First-principles data

Q: What does DFT (PBE) give for a sheet of HfTiTeSe3?
A: The ΔE_mix vs. isostructural 2D HfTiSe₄ and 2D HfTiTe₄ is 3.388 meV per atom.